[hybrid DFT (HSE06)] InGaZnO4 [P2/m], Hf on In's site next to a vacancy of In, Ga and Zn ordered in rows, charge -1, spin 1/2, on the In site with 6 O at a mean 2.19 Å and the In site with 6 O at a mean 2.19 Å, about C1 symmetry, nucleus: Zn with 5 O at 1.97 to 2.20 Å, 2.02 Å from the atom with the most spin (remark: the isotropic part lacks core polarization): a_iso(⁶⁷Zn) = -17.7 MHz, ⁶⁷Zn anisotropic hyperfine constant b (A∥ = a + 2b) = 1.96 MHz
[hybrid DFT (HSE06)] wurtzite ZnO [P63mc], Mg on Zn's site next to a vacancy of Zn, charge 0, spin 1, about C1 symmetry, nucleus: Zn with 4 O at 1.94 to 2.01 Å, 2.01 Å from the atom with the most spin (remark: the isotropic part lacks core polarization): a_iso(⁶⁷Zn) = -9.54 MHz, ⁶⁷Zn anisotropic hyperfine constant b (A∥ = a + 2b) = -0.91 MHz